TaNb6Sn (space group Pm-3)
functional: r2SCAN
electrons per atom (filled shells, Ta 5d): 3.8
band centre from the Fermi level (filled shells, Ta 5d): -1.86 eV
electrons per atom (filled shells, Nb 4d): 4.3
band centre from the Fermi level (filled shells, Nb 4d): -1.83 eV
electrons per atom (filled shells, Sn 5s): 1.2
band centre from the Fermi level (filled shells, Sn 5s): -8.45 eV